Simulation summary

hexagonal GeSb4Te7 in P-3m1, -0.8% biaxial strain in the (0001) plane by HSE06@PBE (remark: doubtful: the step to a band edge, which was taken from another method's bands, may not hold here) => computed Eg (direct) 0.346 eV